| compound | symmetry | theory | remark | calculated bandgap [eV] |
|---|---|---|---|---|
| IrSnSr$_2$O$_6$ | No. 12 | HSE | doubtful | 1.00 |
| SnHgCu$_2$Te$_4$ | No. 42 | M06-2X | - | 2.86 |